* TlNdS2 [R-3m]: r2SCAN+rVV10 electrons per atom (filled shells, Tl 6s) 1.9, band centre from the valence band top (filled shells, Tl 6s) -4.46 eV, electrons per atom (filled shells, Tl 6p) 0.9, electrons per atom (filled shells, Nd 5d) 1.8, electrons per atom (filled shells, S 3p) 4.7, band centre from the valence band top (filled shells, S 3p) -2.40 eV
* TiZnSn [Amm2]: r2SCAN resistivity times mean free path along worst axis 20.8 ×10⁻¹⁶ Ω m²